First-principles data

Formula  Symmetry  Case  Functional  Result  experiment
RhPSe  P213  -  AM05  absorption edge at α = 10 μm⁻¹ 1.670 eV; reflectivity at 589 nm 53.16 %; refractive index at 589 nm 5.494; 589 nm extinction coefficient 2.179; refractive index at 193 nm 1.373; 193 nm extinction coefficient 2.097  -
CuNO3  R-3c  -  r²SCAN  absorption edge at α = 10 μm⁻¹ 0.876 eV; reflectivity at 589 nm 51.12 %; refractive index at 589 nm 1.494; 589 nm extinction coefficient 2.451; refractive index at 193 nm 1.582; 193 nm extinction coefficient 0.811  -
RhAsS  P213  -  PBEsol  absorption edge at α = 10 μm⁻¹ 1.718 eV; reflectivity at 589 nm 54.72 %; refractive index at 589 nm 5.589; 589 nm extinction coefficient 2.440; refractive index at 193 nm 1.171; 193 nm extinction coefficient 2.141  -
In5P3S3  Pmm2  -  TM  absorption edge at α = 10 μm⁻¹ 2.488 eV; reflectivity at 589 nm 27.74 %; refractive index at 589 nm 3.201; 589 nm extinction coefficient 0.265; refractive index at 193 nm 1.513; 193 nm extinction coefficient 2.278  -
CdMg2Zn2O5  C2  -  r²SCAN  absorption edge at α = 10 μm⁻¹ 3.257 eV; reflectivity at 589 nm 12.58 %; refractive index at 589 nm 2.069; 589 nm extinction coefficient 0.220; refractive index at 193 nm 1.991; 193 nm extinction coefficient 0.438  -
InTaO4  I41md  neutral O vacancy (next to 1 In and 2 Ta), 24-atom cell  MVS  absorption edge at α = 10 μm⁻¹ 2.616 eV; reflectivity at 589 nm 17.18 %; refractive index at 589 nm 2.416; 589 nm extinction coefficient 0.003; refractive index at 193 nm 2.268; 193 nm extinction coefficient 1.372  -
Al3GaGe2O10  Pnn2  -  r²SCAN  absorption edge at α = 10 μm⁻¹ 5.874 eV; reflectivity at 589 nm 7.104 %; refractive index at 589 nm 1.727; 589 nm extinction coefficient 0.000; refractive index at 193 nm 1.999; 193 nm extinction coefficient 0.241  -
rock-salt magnesium oxide  -  -  LAK  absorption edge at α = 10 μm⁻¹ 6.622 eV; reflectivity at 589 nm 6.306 %; refractive index at 589 nm 1.671; 589 nm extinction coefficient 0.000; refractive index at 193 nm 1.921; 193 nm extinction coefficient 0.127  refractive index 1.736 (fcc, at 589 nm)
CsNa2CuO2  Fmmm  -  r²SCAN  absorption edge at α = 10 μm⁻¹ 3.298 eV; reflectivity at 589 nm 12.24 %; refractive index at 589 nm 2.076; 589 nm extinction coefficient 0.000; refractive index at 193 nm 1.504; 193 nm extinction coefficient 1.131  -
FrLi2AgS2  C2/m  -  r²SCAN  absorption edge at α = 10 μm⁻¹ 3.594 eV; reflectivity at 589 nm 11.29 %; refractive index at 589 nm 2.012; 589 nm extinction coefficient 0.000; refractive index at 193 nm 1.311; 193 nm extinction coefficient 0.736  -
Mg2GaAl3O8  R3m  -  r²SCAN  absorption edge at α = 10 μm⁻¹ 5.750 eV; reflectivity at 589 nm 7.434 %; refractive index at 589 nm 1.750; 589 nm extinction coefficient 0.000; refractive index at 193 nm 1.926; 193 nm extinction coefficient 0.217  -
pyrite-type SiN2  -  -  r²SCAN  absorption edge at α = 10 μm⁻¹ 6.674 eV; reflectivity at 589 nm 15.29 %; refractive index at 589 nm 2.284; 589 nm extinction coefficient 0.000; refractive index at 193 nm 2.874; 193 nm extinction coefficient 0.009  -
B4C2SeS  I-4  -  PBEsol  absorption edge at α = 10 μm⁻¹ 3.914 eV; reflectivity at 589 nm 26.37 %; refractive index at 589 nm 3.111; 589 nm extinction coefficient 0.011; refractive index at 193 nm 3.726; 193 nm extinction coefficient 2.667  -
Os4Si3Ge  R3  -  r²SCAN  absorption edge at α = 10 μm⁻¹ 1.173 eV; reflectivity at 589 nm 47.12 %; refractive index at 589 nm 4.662; 589 nm extinction coefficient 1.791; refractive index at 193 nm 3.286; 193 nm extinction coefficient 2.320  -
Pb4Sn4Se2Te3S3  Pm  -  HSE06  absorption edge at α = 10 μm⁻¹ 1.127 eV; reflectivity at 589 nm 59.35 %; refractive index at 589 nm 5.279; 589 nm extinction coefficient 3.539; refractive index at 193 nm 1.203; 193 nm extinction coefficient 1.964  -
InCrBF6  P1  -  PBEsol  absorption edge at α = 10 μm⁻¹ 3.009 eV; reflectivity at 589 nm 7.389 %; refractive index at 589 nm 1.746; 589 nm extinction coefficient 0.024; refractive index at 193 nm 1.318; 193 nm extinction coefficient 0.717  -
CsHg2TlTe3Se  P1  -  PBEsol  absorption edge at α = 10 μm⁻¹ 1.509 eV; reflectivity at 589 nm 34.44 %; refractive index at 589 nm 3.439; 589 nm extinction coefficient 1.130; refractive index at 193 nm 1.341; 193 nm extinction coefficient 1.684  -
In3GaS6  P1  -  r²SCAN  absorption edge at α = 10 μm⁻¹ 3.277 eV; reflectivity at 589 nm 19.81 %; refractive index at 589 nm 2.602; 589 nm extinction coefficient 0.072; refractive index at 193 nm 2.321; 193 nm extinction coefficient 1.619  -
Ba2Sr2SnS5  Cm  -  TASK  absorption edge at α = 10 μm⁻¹ 2.366 eV; refractive index at 589 nm 2.543; refractive index at 193 nm 1.798; 193 nm extinction coefficient 0.847  -
Hg2Mg3Se3Te2  Cm  -  HSE06  absorption edge at α = 10 μm⁻¹ 2.392 eV; reflectivity at 589 nm 23.92 %; refractive index at 589 nm 2.878; 589 nm extinction coefficient 0.306; refractive index at 193 nm 2.140; 193 nm extinction coefficient 1.780  -
MgGe2O3  C2/m  -  HSE06  absorption edge at α = 10 μm⁻¹ 3.503 eV; reflectivity at 589 nm 14.63 %; refractive index at 589 nm 2.239; 589 nm extinction coefficient 0.000; refractive index at 193 nm 1.883; 193 nm extinction coefficient 1.288  -
Ba2Cu3AgO4  C2/m  -  PBEsol  absorption edge at α = 10 μm⁻¹ 2.320 eV; reflectivity at 589 nm 25.46 %; refractive index at 589 nm 3.009; 589 nm extinction coefficient 0.273; refractive index at 193 nm 1.606; 193 nm extinction coefficient 1.242  -
sodium hexafluorotitanate  P-31m  -  PBEsol  absorption edge at α = 10 μm⁻¹ 4.965 eV; reflectivity at 589 nm 5.503 %; refractive index at 589 nm 1.613; 589 nm extinction coefficient 0.000; refractive index at 193 nm 1.237; 193 nm extinction coefficient 0.187  Na2TiF6 (P321): refractive index 1.412 (at 589 nm, least principal value)
Zn8SeTe7  Pmm2  -  HSE06  absorption edge at α = 10 μm⁻¹ 3.231 eV; reflectivity at 589 nm 24.38 %; refractive index at 589 nm 2.951; refractive index at 193 nm 1.638  -